First-principles data

1. Pb4MnSe2Te3 in I4mm, -2.4% biaxial strain in the (001) plane: DFT-HSE06 (remark: not the ground state) volume 29.7 Å³/atom